First-principles data

Crystal & Space group & System & Method & ΔE$_{sub}$ [eV] \\
\hline
Au4Zn3In & Pmma & Cd substituting for In, 1 in 4 & MACE-MPA-0 (machine-learned potential) & -0.25 \\